compound & system & method & remark & result \\
\hline
the aqueous cleavage of the Ga-As bond of Ga(OH)2(H2O)-AsH2 (a cluster model of GaAs) by OH⁻ & 6 further explicit waters, etchant at 1 mol/L, hydrolysis & ωB97M-V/SMD//B3LYP-D4 & this method missed its lab check; no saddle was found, so a constrained structure stands in for it; includes the metal's uptake of water; the metal may hold too few waters & electronic energy of the first transition state relative to the separated reactants (Ga-As breaks) -42.7 kJ/mol \\
Si–Si bond scission by aqueous HF$_{2}$⁻ in SiH$_{2}$(OH)-Si(SiH$_{3}$)$_{2}$GeH$_{3}$ (SiGe cluster model) & associative pathway, 3 additional explicit waters, etchant concentration 1 mol/L & ωB97M-V/SMD//B3LYP-D4 & this method missed its lab check; no saddle was found, so a constrained structure stands in for it & TS1 electronic energy relative to infinitely separated reactants (Si-O bond forming, 2 H transfers) 19.2 kJ/mol \\
the aqueous cleavage of the Ge-Sn bond of GeH2(OH)-SnH3 (a cluster model of GeSn) by HF2⁻ & 3 further explicit waters, etchant at 1 mol/L, direct path with no adduct & ωB97M-V/SMD//B3LYP-D4 & this method missed its lab check; no saddle was found, so a constrained structure stands in for it & electronic energy of the first transition state relative to the separated reactants (Ge-F forms and Ge-Sn breaks) 50.3 kJ/mol \\
the aqueous cleavage of the Si-N bond of SiH2(NH2)-NHSiH3 (a cluster model of hydrogen-rich nitride or polysilazane) by acid hydrolysis with H3O⁺ & 3 further explicit waters, etchant at 1 mol/L, associative path & ωB97M-V/SMD//B3LYP-D4 & this method missed its lab check; no saddle was found, so a constrained structure stands in for it & electronic energy of the first transition state (Si-O bond formation) relative to the separated reactants -59.8 kJ/mol; electronic energy of the fourth transition state (Si–N bond breaking) with respect to the isolated reactants -88.7 kJ/mol \\